{"compound": "InS", "space_group": "Pnma", "method": "PET-OMAD-S (machine-learned potential)", "energy relative to the Pnnm structure [meV/atom]": 93.78}